DFT results

| formula | symmetry | system | functional | remark | mobility of electrons in the photodiode [cm²/(V s)] | mobility of holes in the photodiode [cm²/(V s)] |
|---|---|---|---|---|---|---|
| BaCd2Zn2Se4S | P-4m2 | wavelength: 355, thickness: 2000, diameter: 80, bias: 5, gap: HSE06, bands: semilocal | AMSET (on r2SCAN's bands) | - | 81.4 | 6.9 |
| cesium germanium chloride (CsGeCl3) | P21/c, #14 | - | AMSET (on r2SCAN's bands) | - | 6.9 | 2.5 |
| Y3C2Cl | P-3m1 | wavelength: 850, thickness: 600, diameter: 5, bias: 1.2, gap: HSE06, bands: hse06 | AMSET (on HSE06's bands) | - | 67.1 | 28.8 |
| KTmMo2O8 | Pbcn | - | AMSET (on r2SCAN's bands) | - | 1.0 | 1.3 |
| CdGaAsS | Pmn21 | wavelength: 530, thickness: 600, diameter: 10, bias: 0.5, gap: HSE06, bands: semilocal | AMSET (on r2SCAN's bands) | - | 1188.8 | 189.3 |
| AuCoO2 | R-3m, #166 | wavelength: 530, thickness: 600, diameter: 10, bias: 0.5, gap: HSE06, bands: semilocal | AMSET (on r2SCAN+U's bands) | - | 372.9 | 306.6 |
| SnBi2S4 | R-3m, #166 | - | AMSET (on HSE06's bands) | - | 156.2 | 81.8 |
| YSbO4 | C2/c | wavelength: 193, thickness: 1000, diameter: 30, bias: 2, gap: HSE06, bands: semilocal | AMSET (on r2SCAN's bands) | - | 84.1 | 3.7 |
| gallium arsenide (GaAs) | - | wavelength: 850, thickness: 600, diameter: 5, bias: 1.2, gap: HSE06, bands: hse06 | AMSET (on HSE06's bands) | - | 6012.0 | 349.8 |
| Cd2BiBF4 | C2, #5 | wavelength: 580, thickness: 600, diameter: 10, bias: 0.5, gap: HSE06, bands: semilocal | AMSET (on r2SCAN's bands) | without piezoelectric scattering | 50.9 | 0.6 |
| Al2GaN3 | Pnnm, #58 | wavelength: 193, thickness: 2000, diameter: 80, bias: 5, gap: HSE06, bands: semilocal | AMSET (on r2SCAN's bands) | - | 1032.3 | 75.6 |
| cubic ZnIn2S4 | Fd-3m | wavelength: 355, thickness: 2000, diameter: 50, bias: 3, gap: HSE06, bands: semilocal | AMSET (on r2SCAN's bands) | - | 359.6 | 9.9 |
| Al2TlAs3 | Cmc21, #36 | wavelength: 630, thickness: 600, diameter: 10, bias: 0.5, gap: HSE06, bands: semilocal | AMSET (on r2SCAN's bands) | - | 212.6 | 90.9 |
| orthorhombic zinc monoarsenide | - | wavelength: 850, thickness: 600, diameter: 5, bias: 1.2, gap: HSE06, bands: hse06 | AMSET (on HSE06's bands) | - | 433.9 | 210.8 |
| MgRbAsO4 | P21/m, #11 | - | AMSET (on r2SCAN's bands) | - | 18.6 | 0.8 |
| SnBi12O20 | I23, #197 | wavelength: 248, thickness: 2000, diameter: 50, bias: 3, gap: HSE06, bands: semilocal, shift: 1.48 | AMSET (on r2SCAN's bands) | with an input set by hand | 15.2 | 8.5 |
| Al4As2S3 | Cmc21, #36 | wavelength: 266, thickness: 1200, diameter: 40, bias: 3, gap: HSE06, bands: semilocal | AMSET (on r2SCAN's bands) | - | 121.5 | 33.0 |
| Ba4SrO5 | I4/mmm | wavelength: 248, thickness: 2000, diameter: 80, bias: 5, gap: HSE06, bands: semilocal | AMSET (on r2SCAN's bands) | - | 23.2 | 6.0 |
| GaSbSe | Pnma, #62 | wavelength: 980, thickness: 1000, diameter: 20, bias: 1, gap: HSE06, bands: hse06 | AMSET (on HSE06's bands) | - | 355.0 | 181.7 |
| In2Zn4LiNaTe8 | Pm, #6 | - | AMSET (on r2SCAN's bands) | - | 269.7 | 31.0 |
| cadmium pyroborate (Cd2B2O5) | P-1, #2 | wavelength: 248, thickness: 2000, diameter: 80, bias: 5, gap: HSE06, bands: semilocal | AMSET (on r2SCAN's bands) | - | 27.4 | 1.0 |
| tetragonal yttrium oxyfluoride | P4/nmm, #129 | - | AMSET (on r2SCAN's bands) | - | 19.2 | 4.6 |
| Be2SeS | Pmn21, #31 | wavelength: 248, thickness: 2000, diameter: 50, bias: 3, gap: HSE06, bands: semilocal, shift: 0.9 | AMSET (on r2SCAN's bands) | with an input set by hand | 549.6 | 252.6 |
| Zn2CdGe3As2P4 | I-42d, #122 | wavelength: 670, thickness: 2000, diameter: 20, bias: 3, gap: HSE06, bands: hse06 | AMSET (on HSE06's bands) | - | 3186.9 | 490.4 |